First-principles data

AlH2(hfac) adsorbed on Al/Cu-terminated θ-CuAl2(101), hfac: hexafluoroacetylacetonate by rev-vdW-DF2 => longest Al-O bond length within the adsorbate 1.87 Å, longest O-C bond length within the adsorbate 1.45 Å, longest C-C bond length within the adsorbate 1.53 Å, longest C-F bond length within the adsorbate 1.36 Å